Calculated properties

Calculations on interstitial Ru in monoclinic HfO2 (space group P21/c) (charge +1, spin 1/2, about Ci symmetry) with DD-PBE0 on HSE06 geometries yield a total net spin on hafnium atoms of -0.01 electrons, a total net spin on oxygen atoms of 0.15 electrons and a total net spin on ruthenium atoms of 0.85 electrons.